Calculated properties

LuTi₂N₂ in Immm
functional: PBEsol
shear elastic modulus: 127 GPa
E: 306 GPa

Cs₂AgScF₆ in Fm3̄m
functional: r²SCAN+rVV10
heat of formation: -3.27 eV per atom